Computed values

At the r2SCAN meta-GGA level, Ta₃Rh₃Sb₄ (I-43d, cubic) shows a high-frequency dielectric constant of 37.27, a lowest zone-centre optical mode frequency of 49 cm-1 and a maximum zone-center phonon frequency with LO-TO splitting of 278 cm-1.
At the r2SCAN meta-GGA level, TiSnF₆ (P1, triclinic) shows a high-frequency dielectric constant of 2.89, a lowest zone-centre optical mode frequency of 37 cm-1, a maximum zone-center phonon frequency with LO-TO splitting of 720 cm-1 and an average frequency ω_avg of the polar lattice vibrations of 53 cm-1.